DFT results

Crystal & Space group & Theory & Splitting of the conduction edge between the spins [eV] \\
\hline
Cr4FeNaSe8 & F-43m & r2SCAN & 1.28 \\